Calculated properties

amorphous InGaZnO$_4$, O atom (bonded to 2 In, 1 Ga and 1 Zn; 3.11 Å from the defect) at an O vacancy holding two H (charge +2; as one H on metal and a hydroxyl; the missing O was bonded to 2 In, 1 Ga and 1 Zn; nearest metals Ga at 2.0 Å, In at 2.2 Å, Zn at 2.5 Å, In at 2.5 Å and Zn at 3.2 Å)
functional: HSE06 on r²SCAN geometries
remark: such values missed their lab check; a learned potential made the glass
C_Q (e²qQ/h) of ¹⁷O: -1.52 MHz